Calculated properties

compound & space group & system & theory & remark & result \\
\hline
Mn$_{4}$Zn$_{3}$GaSi$_{4}$ & #38 & - & DFT (LDA) & - & average DOS within approximately ±0.4 eV of the Fermi level 0.462 states/eV per atom; spin polarization near the Fermi level -20.39 %; highest spin moment of any atom 2.218 μ_B \\
MAX-phase Ta$_{2}$GaC & - & +2.4% biaxial strain in the (0001) plane & DFT-HSE06 & without LO-TO splitting & maximum zone-center phonon frequency (no LO-TO splitting) 670 cm⁻¹ \\
SrBi$_{2}$SnO$_{6}$ & #146 & - & DFT-PBEsol & - & static dielectric constant κ 36.9 \\
Ge$_{2}$C & #119 & - & DFT-PBEsol & without LO-TO splitting & maximum zone-center phonon frequency (no LO-TO splitting) 633 cm⁻¹ \\